Cd4SeTe3 [P3m1], -1% biaxial strain in the (0001) plane
functional: r2SCAN meta-GGA
mean electron effective mass: 0.10 m_e

SrPbF4 [R-3m], -1% biaxial strain in the (0001) plane
functional: DFT (PBE)
mean electron effective mass: 0.61 m_e

Na2TaNbO6 [P4/mmm], -1.5% biaxial strain in the (001) plane
functional: DFT (PBEsol)
remark: doubtful
mean electron effective mass: 0.38 m_e

LuGaO3 [P63/mmc], +1.5% shear strain between [0001] and [11-20]
functional: DFT (PBE)
mean electron effective mass: 0.31 m_e

Mg3Sc2N4 [C2/c], on the lattice of Mg3Al2N4
functional: revTPSS
mean electron effective mass: 0.53 m_e

Cd3HgS4 [P3m1], +2% uniaxial strain along [11-20]
functional: r2SCAN meta-GGA
mean electron effective mass: 0.11 m_e

CdZnS2 [P-3m1]
functional: optB88-vdW
mean electron effective mass: 0.23 m_e

BiSbSe3, freestanding sheet
functional: DFT (PBE)
mean electron effective mass: 0.11 m_e